Calculated properties

crystal  space group  case  theory  remark  result
monoclinic hafnia  -  complex formed by sulfur incorporated on the oxygen sublattice and titanium incorporated on the hafnium sublattice, charge -1, spin 1/2, on the O site with 3 Hf at a mean 2.08 Å, about C1 symmetry, nucleus: O with 1 Ti at 2.02 Å and 3 Hf at 2.10 to 2.20 Å, 2.02 Å from the atom with the most spin  PBEsol on HSE06 geometries  the sign means little, as η is near 1  ¹⁷O quadrupole coupling constant 0.68 MHz
gas-phase proton-transfer reaction WO(OH)3Cl + H2O → WO(OH)4 + HCl  -  -  transition-state theory with Eckart tunneling on ωB97M-V//ωB97X-D3(BJ)  this method missed its lab check on rates  log10 of the reaction efficiency k/k_coll at 100 °C in the high-pressure limit -5.7; log10 of the reaction efficiency k/k_coll at 200 °C in the high-pressure limit -5.5; log10 of the reaction efficiency k/k_coll at 300 °C in the high-pressure limit -5.4; log10 of the reaction efficiency k/k_coll at 400 °C in the high-pressure limit -5.2
amorphous GaZnO_x (Ga/Zn = 1/1)  -  Ga atom (neighbours O at 1.86, 1.89, 1.91, 1.91 and 2.28 Å; nearest metal Zn at 2.99 Å; 2.0 Å from the defect) at an O vacancy (charge +2; the missing O was bonded to 2 Ga and 1 Zn; nearest metals Zn at 1.8 Å, Ga at 2.0 Å, Ga at 2.4 Å, Ga at 3.0 Å and Zn at 3.2 Å)  LAK ΔSCF on r2SCAN geometries  not checked against measurements; a learned potential made the glass; without the cell's charged background, about 0.2 eV higher per unit of positive charge  XPS chemical shift ΔEb of the Ga 2p level relative to its mean in the defect-free film 0.43 eV
V_O defect in amorphous InGaZnO4 with a low density of 5.24 g/cm³  -  168-atom cell, configuration 3  HISS + transition-state theory with r2SCAN prefactors  a learned potential made the glass; not checked against measurements; corrected for the glass's own relaxation  log₁₀(D / cm² s⁻¹) in charge state +2 at 100 °C -24.0; log₁₀(D / cm² s⁻¹) in charge state +2 at 200 °C -18.9; log₁₀(D / cm² s⁻¹) in charge state +2 at 300 °C -15.6; log₁₀(D / cm² s⁻¹) in charge state +2 at 400 °C -13.4
rhodium silicide (RhSi)  Pnma, no. 62  magnesium diffusion by exchange with a vacancy, Si-site species + V_Si pair, cell setting with b < a < c  RPBE on r2SCAN geometries  not checked against measurements; activation energies built on it missed their lab check  Em along [010] 0.98 eV; upper limit on the migration energy for diffusion in all three dimensions 1.81 eV; E_saddle,max (solute hops) − E_min (solute–vacancy pair) 0.40 eV
O/Ir(100) with 3.4 O atoms nm⁻² adsorbed on the originally clean surface  -  simulation cell with a 1.18 nm² cross-section parallel to the surface  r2SCAN+rVV10  -  mean Bader charge of added O bonded to 2 Ir -0.77 e; mean O-Ir bond length for added oxygen bonded to 2 Ir 1.905 Å
amorphous In-Ga-Zn oxide (In:Ga:Zn = 2:1:3)  -  O atom (neighbours Ga at 1.88 Å (which has 4 O), Zn at 2.00 Å (4 O), In at 2.14 Å (5 O), In at 2.38 Å (6 O)), defect-free, quenched sample 7, 1 eV broadening, energy scale calibrated to ZnO's measured peak  r2SCAN with a full core hole  such values missed their lab check; a learned potential made the glass  O K-edge absorption onset at a cross section of 0.25 Mb 532.19 eV; O K-edge XAS intensity-weighted average energy (IWAE, 528–548 eV) 538.28 eV; position of the 1st of 2 absorption peaks at the O K edge 534.1 eV; hν at the 2nd of 2 O K-edge absorption maxima 537.1 eV
α-cristobalite SiO2(101) surface with 4.9 single silanol groups/nm²  -  reaction Ta-O-H* + InMe3 → Ta-O-InMe2* + CH4 (next cycle's ligand exchange; following O-H* + TaCl5 → O-TaCl4* + HCl and then O-TaCl4* + H2O → O-TaCl3(OH)* + HCl and then O-TaCl3(OH)* + H2O → O-TaCl2(OH)2* + HCl and then O-TaCl2(OH)2* + H2O → O-TaCl(OH)3* + HCl and then O-TaCl(OH)3* + H2O → O-Ta(OH)4* + HCl; the grafted Ta is bonded to one O and one OH of the surface), calculated in a cell of 1.63 square nanometers  HSE06-D3(BJ)//r2SCAN+rVV10 with a ωB97M-V cluster correction  r2SCAN+rVV10 missed its lab check on barriers  activation energy from the adsorbed state 0.42 eV; energy of the activated complex with the isolated reactants taken as zero -0.63 eV; E(TS) − E(adsorbed products) 1.59 eV